{"formula": "amorphous MoO3 surface bearing 4.1 OH groups per square nanometer, a model of the native oxide on Mo metal", "case": "reaction C2H3O2* + H2O → AcOH + OH* at a full inhibitor layer of acetic acid (bound by AcOH + OH* → C2H3O2* + H2O; 4.1 per nm²), supercell area of 1.46 nm²", "xc": "optB88-vdW//r2SCAN+rVV10", "remark": "r2SCAN+rVV10 missed its lab check on layers' densities and losses; one patch of a glass that a learned potential made", "ΔE_rxn (separated reactants → separated products) [eV]": -0.26}